Computed values

r²SCAN predicts that La2PtSi2 in Immm has a net spin moment of 0.00 μ_B/atom. PBE gives Si2O3(SO4) in C2 a net spin moment of 0.00 μ_B/atom. r²SCAN+rVV10 gives CaMg2TeO6 in R3 a net spin moment of 0.00 μ_B/atom. PBE predicts that barium monoferrite in P6₃22, no. 182 has a net spin moment of 0.00 μ_B/atom. PBE gives LiIr in Fd3̄m, no. 227 a net spin moment of 0.00 μ_B/atom. r²SCAN predicts that NpCo₂Al in Fm3̄m, no. 225 has a net spin moment of 0.35 μ_B/atom. r²SCAN gives Na₆ZnSn₂ in C2/m, no. 12 a net spin moment of 0.00 μ_B/atom. r²SCAN predicts that copper tantalum sulfide in I4̄2m, no. 121 has a net spin moment of 0.00 μ_B/atom. r²SCAN+rVV10 gives NaZnBi in P4/nmm a net spin moment of 0.00 μ_B/atom. PBE predicts that cesium iodide in Cmcm, no. 63 has a net spin moment of 0.00 μ_B/atom. r²SCAN predicts that CsCdAlSe₃ in C222₁, no. 20 has a net spin moment of 0.00 μ_B/atom. r²SCAN+D4 predicts that ThMoO₄(TeO₃) in P3m1, no. 156 has a net spin moment of 0.00 μ_B/atom. r²SCAN predicts that RaBa(CO₃)₂ in R3m, no. 160 has a net spin moment of 0.00 μ_B/atom. r²SCAN gives LuVNi2Sb2 in I-42d a net spin moment of 0.33 μ_B/atom. PBE predicts that tin monoxide in Pbcm, no. 57 has a net spin moment of 0.00 μ_B/atom. r²SCAN+U predicts that Fe4O5(OH)3 in P1 has a net spin moment of 0.00 μ_B/atom.